ordered Ba1.5Ca0.5PbO4 (No. 164) / HLE17 (remark: doubtful) / hole mass (harmonic mean over directions) 1.518 m_e
Sn5Ba3 (No. 63), +1% isotropic strain within the (001) plane / rSCAN / calculated band gap 0.00 eV
La2Cu3Al4Ge (P-4m2) / PBEsol / density of states within about 0.2 eV of the Fermi level 0.416 states/eV per atom
C4HP5 (P21/c) / r2SCAN+D3(BJ) / energy of formation 0.60 eV per atom
Al4CuAg2 (No. 160), -3% isotropic strain within the (0001) plane / TASK / calculated band gap 0.00 eV
Sn2Al3MnY3 (No. 189) / PBEsol / energy of formation -0.56 eV per atom
Si5S6 (No. 12), under uniaxial strain of +1.6% in the [100] direction, other dimensions fixed / AM05 / calculated band gap 0.00 eV
HfBa2GeO6 (No. 123) / LDA / energy of formation -3.22 eV per atom